Relaxed structures from a DFT study of these cases:
- the reaction Zr(hfac)2* + F* + Hhfac(g) → Zr(hfac)3* + HF(g) at a top Zr atom (originally bonded to 6 F; already out on the surface, 6.4 Å from its lattice site) on fluorinated monoclinic ZrO2(-111), with 18.0 F per nm²
- the reaction Zr(hfac)3* + F* → Zr vacancy + ZrF(hfac)3(g) at a top Zr atom (originally bonded to 6 F; already out on the surface, 6.4 Å from its lattice site) on fluorinated monoclinic ZrO2(-111), with 18.0 F per nm²
- the reaction Zr* + 4 F* → Zr vacancy + ZrF4(g) at a top Zr atom (originally bonded to 6 F; already out on the surface, 6.4 Å from its lattice site) on fluorinated monoclinic ZrO2(-111), with 18.0 F per nm²
- the reaction Zr* + 4 F* + 3 Hhfac(g) → Zr vacancy + ZrF(hfac)3(g) + 3 HF(g) at a top Zr atom (originally bonded to 6 F; already out on the surface, 6.4 Å from its lattice site) on fluorinated monoclinic ZrO2(-111), with 18.0 F per nm²
- a top Zr atom (originally bonded to 6 F; already out on the surface, 6.4 Å from its lattice site) carrying 2 hfac (the surface has 2 F fewer) on fluorinated monoclinic ZrO2(-111), with 18.0 F per nm²
- a top Zr atom (originally bonded to 6 F; already out on the surface, 6.4 Å from its lattice site) carrying 3 hfac (the surface has 3 F fewer) on fluorinated monoclinic ZrO2(-111), with 18.0 F per nm²

They can include metastable forms and reference structures, such as a clean host or a free molecule. Learned potentials proposed many of the starting structures, and made any amorphous part.

A slab (C15F63H3O54Zr36), relaxed in r2SCAN+rVV10 with the first 48 atoms held:
171
Lattice="11.9703 0 0 -4.9808 11.1149 0 0 0 30" pbc="T T F"
F 9.416 1.998 6.005
F 3.769 5.708 6.004
F -1.879 9.416 6
F 6.556 1.361 6.582
F 0.907 5.067 6.582
F 7.224 8.771 6.582
F 2.499 2.951 6.812
F 8.819 6.657 6.812
F 3.168 10.36 6.813
F -0.054 2.424 6.918
F 6.268 6.127 6.92
F 0.618 9.832 6.919
F 1.662 0.015 7.116
F 7.983 3.722 7.116
F 2.332 7.427 7.116
F 10.669 0.321 7.457
F 5.018 4.027 7.457
F -0.633 7.733 7.457
Zr 9.733 2.516 7.792
Zr 4.082 6.221 7.793
Zr -1.568 9.925 7.79
O 4.276 0.652 7.855
O -1.375 4.358 7.854
O 4.945 8.062 7.856
Zr 6.382 0.217 8.083
Zr 0.73 3.923 8.081
Zr 7.05 7.628 8.082
Zr 3.832 2.529 8.253
Zr -1.818 6.235 8.253
Zr 4.502 9.94 8.254
F 8.421 0.907 8.529
F 2.77 4.612 8.528
F -2.88 8.319 8.529
Zr 0.496 0.382 8.725
Zr 6.815 4.087 8.724
Zr 1.165 7.793 8.724
F 1.828 2.098 8.913
F 8.149 5.802 8.914
F 2.499 9.507 8.915
O 5.924 2.207 8.965
O 0.273 5.912 8.964
O 6.593 9.617 8.966
O -0.662 2.122 9.224
O 5.658 5.827 9.225
O 0.008 9.533 9.225
O 8.57 3.279 9.473
O 2.92 6.984 9.473
O -2.73 10.69 9.473
O 3.829 2.954 10.209
O -1.822 6.638 10.198
O 4.533 10.387 10.214
O 6.661 0.25 10.534
O 0.975 3.878 10.505
O 7.361 7.646 10.558
O 0.238 0.302 10.831
O 6.558 4 10.819
O 0.875 7.721 10.827
Zr 5.523 2.028 11.121
Zr -0.072 5.718 11.123
O 4.943 7.871 11.243
Zr 6.23 9.425 11.161
O 4.233 0.466 11.306
Zr -0.281 2.345 11.285
Zr 0.39 9.773 11.341
O -1.391 4.135 11.398
Zr 6.038 6.069 11.353
Zr 8.62 3.55 11.478
Zr 2.957 7.232 11.542
O 9.714 1.74 11.568
O 4.113 5.43 11.581
O -1.59 9.152 11.579
Zr -2.691 10.958 11.554
Zr 8.445 0.13 11.768
Zr 2.786 3.896 11.825
Zr -2.863 7.577 11.785
O 2.445 9.324 12.017
O 8.084 5.561 12.122
O 1.727 1.903 12.159
O 1.707 5.664 12.156
O 7.337 1.991 12.338
O -3.989 9.414 12.412
O 4.539 2.952 12.686
O -1.19 6.589 12.652
O 5.221 10.365 12.743
F -0.347 2.41 13.416
O 6.012 6.393 13.44
O 0.465 10.128 13.389
O 3.477 7.614 13.559
O 2.687 0.025 13.712
F 8.872 3.673 13.699
O -3.234 7.418 13.91
O 3.106 11.099 13.943
O 2.454 3.692 13.958
F 0.804 7.574 13.956
Zr 2.185 9.127 14.134
Zr 7.7 5.55 14.222
Zr 1.454 1.737 14.264
F 0.107 5.062 14.256
Zr 7.545 1.989 14.478
O 6.556 3.83 14.463
O 5.663 1.362 14.635
Zr -1.121 6.898 14.618
O 0.232 0.109 14.689
Zr 4.586 3.292 14.69
F 6.222 8.836 14.738
Zr -3.48 9.416 14.721
Zr 5.231 10.789 14.748
O -1.401 8.856 14.907
F 9.632 1.63 14.99
Zr 4.748 7.041 15.128
Zr -0.599 10.828 15.08
O 3.98 5.174 15.251
F 3.267 1.788 15.434
F 9.475 5.538 15.427
F 3.894 9.237 15.43
Zr 1.796 5.134 15.48
F 0.897 3.018 15.758
F 6.672 6.205 15.835
F 2.508 7.098 15.768
F 1.078 9.661 15.792
F -2.457 10.686 16.13
F 0.12 6.378 16.22
F 8.145 8.506 16.362
F 7.488 2.113 16.524
F 5.154 3.045 16.721
O 5.212 10.91 16.871
F 4.901 0.422 17.004
F 4.851 7.482 16.996
F 2.102 4.673 17.283
O 2.308 10.962 17.84
F -4.393 10.756 17.911
C 5.244 10.352 18.006
Zr 6.121 1.717 18.138
F 1.408 2.212 18.492
C 2.828 10.05 18.52
C 4.189 9.823 18.73
C 6.631 10.227 18.672
F 6.841 6.231 18.82
F 2.101 7.821 18.829
O 4.081 2.026 18.85
O 8.162 2.037 18.95
F 6.932 8.955 18.933
O 6.227 3.627 19.046
F 0.603 9.371 19.028
F 10.727 2.432 19.15
C 3.466 3.032 19.273
C 1.877 9.073 19.251
C 5.364 4.495 19.397
C 4.006 4.298 19.525
H 4.455 9.143 19.529
C 1.984 2.752 19.563
H 3.365 5.105 19.841
C 5.998 5.837 19.766
F 6.615 10.889 19.847
F 1.31 3.851 19.912
F 5.08 6.793 19.961
O 6.008 0.923 20.104
C 8.605 2.056 20.118
C 10.01 2.666 20.246
F 9.887 3.994 20.395
F 1.896 1.875 20.575
F 2.098 9.1 20.58
F 6.69 5.694 20.912
C 6.678 1.08 21.172
C 7.94 1.632 21.275
F 10.673 2.19 21.306
H 8.427 1.7 22.235
F 0.328 10.594 22.255
C 5.924 0.644 22.433
F 4.99 1.573 22.707
F 6.731 0.544 23.494

A slab (C15F63H3O54Zr36), relaxed in r2SCAN+rVV10 with the first 48 atoms held:
171
Lattice="11.9703 0 0 -4.9808 11.1149 0 0 0 30" pbc="T T F"
F 9.416 1.998 6.005
F 3.769 5.708 6.004
F -1.879 9.416 6
F 6.556 1.361 6.582
F 0.907 5.067 6.582
F 7.224 8.771 6.582
F 2.499 2.951 6.812
F 8.819 6.657 6.812
F 3.168 10.36 6.813
F -0.054 2.424 6.918
F 6.268 6.127 6.92
F 0.618 9.832 6.919
F 1.662 0.015 7.116
F 7.983 3.722 7.116
F 2.332 7.427 7.116
F 10.669 0.321 7.457
F 5.018 4.027 7.457
F -0.633 7.733 7.457
Zr 9.733 2.516 7.792
Zr 4.082 6.221 7.793
Zr -1.568 9.925 7.79
O 4.276 0.652 7.855
O -1.375 4.358 7.854
O 4.945 8.062 7.856
Zr 6.382 0.217 8.083
Zr 0.73 3.923 8.081
Zr 7.05 7.628 8.082
Zr 3.832 2.529 8.253
Zr -1.818 6.235 8.253
Zr 4.502 9.94 8.254
F 8.421 0.907 8.529
F 2.77 4.612 8.528
F -2.88 8.319 8.529
Zr 0.496 0.382 8.725
Zr 6.815 4.087 8.724
Zr 1.165 7.793 8.724
F 1.828 2.098 8.913
F 8.149 5.802 8.914
F 2.499 9.507 8.915
O 5.924 2.207 8.965
O 0.273 5.912 8.964
O 6.593 9.617 8.966
O -0.662 2.122 9.224
O 5.658 5.827 9.225
O 0.008 9.533 9.225
O 8.57 3.279 9.473
O 2.92 6.984 9.473
O -2.73 10.69 9.473
O 3.827 2.966 10.218
O -1.799 6.637 10.205
O 4.532 10.409 10.187
O 6.642 0.25 10.508
O 7.339 7.645 10.508
O 1.013 3.924 10.552
O 0.222 0.296 10.826
O 6.551 4.013 10.835
O 0.894 7.701 10.841
Zr 6.216 9.418 11.11
Zr 5.514 2.054 11.15
Zr -0.06 5.717 11.153
O 4.917 7.871 11.22
O 4.239 0.46 11.307
Zr -0.259 2.353 11.299
Zr 6.026 6.067 11.319
Zr 0.379 9.782 11.336
O -1.378 4.153 11.368
Zr 2.954 7.232 11.53
Zr -2.69 10.978 11.528
O 9.741 1.745 11.629
Zr 8.621 3.572 11.554
O 4.078 5.439 11.569
O -1.58 9.144 11.573
Zr 8.417 0.179 11.719
Zr -2.862 7.559 11.745
Zr 2.803 3.852 11.877
O 2.433 9.355 12.012
O 1.767 1.883 12.104
O 8.073 5.623 12.076
O 7.302 1.977 12.32
O -3.983 9.37 12.338
O 1.702 5.67 12.36
O 4.513 2.922 12.747
O -1.159 6.644 12.682
O 5.136 10.296 12.662
F -0.239 2.559 13.396
O 6.003 6.396 13.399
O 0.462 10.109 13.426
O 3.469 7.657 13.557
O 8.773 3.739 13.688
O -2.287 11.021 13.659
O 8.126 0.077 13.926
O -3.248 7.424 13.9
O 2.362 3.67 14.025
F 0.896 7.532 14.071
Zr 2.218 9.266 14.121
O 0.201 0.057 14.204
Zr 7.716 5.467 14.185
Zr 1.472 1.681 14.315
F -0.062 5.043 14.33
Zr 7.749 2.162 14.516
F 6.253 8.784 14.481
Zr -3.533 9.443 14.497
O 6.483 3.842 14.6
Zr 5.269 10.831 14.586
F 5.699 1.353 14.694
Zr -1.195 6.905 14.66
Zr 4.518 3.413 14.848
F 9.828 1.64 14.98
O 4.004 5.361 14.965
Zr 1.833 5.557 14.961
Zr 4.84 7.167 14.985
O -1.496 8.869 15.053
Zr -0.673 10.752 15.148
F 3.368 1.678 15.3
F 4.005 9.323 15.394
F 9.392 5.644 15.534
F 6.6 6.259 15.811
F 1.179 9.758 15.795
F 2.755 7.241 15.88
F 0.689 2.193 15.972
F -2.868 10.8 15.988
F 0.169 6.577 16.157
F 7.855 8.607 16.333
F 7.686 1.943 16.408
F 6.075 10.42 16.485
F 1.897 4.567 16.556
F 4.793 3.293 16.746
F 4.516 0.048 17.004
O 5.112 7.943 17.279
F 8.056 4.405 17.798
F 2.627 8.539 18.069
Zr 6.842 9.24 18.083
C 4.584 7.17 18.196
F -0.405 8.607 18.264
O 7.398 7.046 18.392
O 0.319 0.123 18.646
F 2.338 6.443 18.564
O -3.045 9.179 18.585
F 7.55 0.225 18.732
F 0.053 2.731 18.688
C 6.669 6.082 18.668
C 3.153 7.489 18.677
O 4.936 10.166 18.707
C 5.257 6.154 18.811
C 7.405 4.751 18.912
C 1.349 0.767 19.01
C -2.176 9.994 18.995
F 2.174 2.994 19.061
C 2.61 0.238 19.216
F 6.562 3.773 19.244
F 8.932 1.781 19.346
C 1.101 2.248 19.332
C -0.826 9.33 19.303
H 4.728 5.428 19.412
H 3.435 0.869 19.505
F 0.117 10.21 19.633
C 8.41 0.586 19.669
C 4.589 10.696 19.787
F 8.297 4.897 19.897
F 3.24 7.793 19.999
O 6.697 8.866 20.169
F -0.996 8.495 20.344
F 0.856 2.347 20.661
F 7.754 0.723 20.831
C 5.174 10.46 21.038
C 6.156 9.497 21.134
H 4.787 10.94 21.922
C 6.692 9.062 22.5
F -3.957 9.27 22.553
F 6.466 7.756 22.683
F 6.122 9.733 23.505

A slab (C15F63H3O54Zr36), relaxed in r2SCAN+rVV10 with the first 48 atoms held:
171
Lattice="11.9703 0 0 -4.9808 11.1149 0 0 0 30" pbc="T T F"
F 9.416 1.998 6.005
F 3.769 5.708 6.004
F -1.879 9.416 6
F 6.556 1.361 6.582
F 0.907 5.067 6.582
F 7.224 8.771 6.582
F 2.499 2.951 6.812
F 8.819 6.657 6.812
F 3.168 10.36 6.813
F -0.054 2.424 6.918
F 6.268 6.127 6.92
F 0.618 9.832 6.919
F 1.662 0.015 7.116
F 7.983 3.722 7.116
F 2.332 7.427 7.116
F 10.669 0.321 7.457
F 5.018 4.027 7.457
F -0.633 7.733 7.457
Zr 9.733 2.516 7.792
Zr 4.082 6.221 7.793
Zr -1.568 9.925 7.79
O 4.276 0.652 7.855
O -1.375 4.358 7.854
O 4.945 8.062 7.856
Zr 6.382 0.217 8.083
Zr 0.73 3.923 8.081
Zr 7.05 7.628 8.082
Zr 3.832 2.529 8.253
Zr -1.818 6.235 8.253
Zr 4.502 9.94 8.254
F 8.421 0.907 8.529
F 2.77 4.612 8.528
F -2.88 8.319 8.529
Zr 0.496 0.382 8.725
Zr 6.815 4.087 8.724
Zr 1.165 7.793 8.724
F 1.828 2.098 8.913
F 8.149 5.802 8.914
F 2.499 9.507 8.915
O 5.924 2.207 8.965
O 0.273 5.912 8.964
O 6.593 9.617 8.966
O -0.662 2.122 9.224
O 5.658 5.827 9.225
O 0.008 9.533 9.225
O 8.57 3.279 9.473
O 2.92 6.984 9.473
O -2.73 10.69 9.473
O 3.828 2.975 10.221
O -1.796 6.648 10.203
O 4.524 10.401 10.191
O 6.645 0.243 10.507
O 1.011 3.913 10.547
O 7.34 7.648 10.512
O 0.226 0.302 10.826
O 6.551 4.012 10.838
O 0.897 7.713 10.835
Zr -0.059 5.715 11.145
Zr 6.21 9.422 11.122
Zr 5.513 2.053 11.152
O 4.919 7.868 11.235
O 4.239 0.46 11.285
Zr -0.26 2.355 11.302
Zr 6.036 6.067 11.322
Zr 0.379 9.781 11.309
O -1.377 4.153 11.361
Zr 2.955 7.231 11.545
Zr -2.695 10.977 11.515
O 9.741 1.745 11.625
Zr 8.622 3.568 11.551
O 4.088 5.437 11.593
O -1.575 9.144 11.564
Zr 8.423 0.176 11.735
Zr -2.861 7.564 11.746
Zr 2.798 3.862 11.882
O 1.772 1.888 12.127
O 8.093 5.623 12.063
O 2.413 9.357 12.057
O 7.298 1.97 12.321
O 1.699 5.675 12.31
O -3.978 9.375 12.336
O -1.154 6.637 12.686
O 5.135 10.313 12.665
O 4.502 2.901 12.757
F -0.225 2.589 13.398
O 6.028 6.381 13.4
O 0.424 10.131 13.419
O 3.467 7.652 13.582
O -2.245 11.011 13.613
O 8.792 3.724 13.678
O 8.116 0.077 13.941
O -3.227 7.432 13.911
O 2.385 3.712 14.068
F 0.883 7.571 14.061
O 0.218 0.08 14.208
Zr 7.755 5.455 14.178
Zr 2.231 9.245 14.153
Zr 1.481 1.699 14.317
F -0.002 5.082 14.367
F 6.269 8.806 14.409
Zr 7.762 2.159 14.522
Zr -3.56 9.441 14.529
O 6.491 3.832 14.556
Zr 5.275 10.843 14.617
F 5.715 1.327 14.745
Zr -1.178 6.914 14.657
Zr 4.536 3.446 14.84
F 9.837 1.657 14.968
Zr 4.911 7.165 14.997
Zr -0.69 10.752 14.993
O 4.009 5.382 15.09
Zr 1.86 5.581 15.107
O -1.492 8.895 15.076
F 3.41 1.669 15.278
F 3.978 9.35 15.392
F 9.452 5.615 15.509
F 6.706 6.194 15.787
F 1.097 9.865 15.799
F 0.683 2.297 15.94
F 2.705 7.342 15.908
F -2.826 10.908 15.897
F 0.191 6.634 16.175
F 7.835 8.753 16.346
F 7.692 2.009 16.417
F 5.988 10.449 16.487
F 4.787 3.177 16.722
F 1.909 4.628 16.718
F 5.414 7.94 16.822
F -0.69 10.978 17.349
F 10.276 2.45 17.8
Zr 6.66 9.123 18.245
F 2.258 10.651 18.195
F -1.341 6.356 18.349
O -3.256 10.061 18.414
C 2.165 0.117 18.543
O 8.192 7.576 18.499
F 1.208 8.775 18.489
C 3.697 0.211 18.609
C 0.051 1.189 18.736
C 1.442 1.289 18.667
H 1.926 2.252 18.691
F -0.072 3.576 18.698
F 9.029 4.941 18.716
O 4.562 9.508 18.705
O 11.346 0.136 18.76
C -0.807 2.463 18.799
F 4.159 1.407 18.881
C 3.55 8.78 18.879
C 2.219 9.541 18.93
C 3.519 7.409 19.101
F 5.715 4.597 19.209
C -2.265 5.968 19.241
H 2.579 6.892 19.208
O 5.873 7.234 19.196
C 4.724 6.742 19.296
F 3.559 4.663 19.428
C 8.747 7.131 19.531
F -0.79 10.444 19.455
C 4.708 5.274 19.751
F 10.493 2.507 19.957
F 1.95 9.89 20.199
F -1.631 5.541 20.337
O 6.997 9.27 20.355
C -3.384 7.571 20.845
F 4.84 5.222 21.09
C 7.723 8.611 21.151
H -2.825 7.097 21.634
C 7.59 9.087 22.602
F -3.984 10.364 22.696
F 6.313 9.017 22.993
F -3.644 8.361 23.45
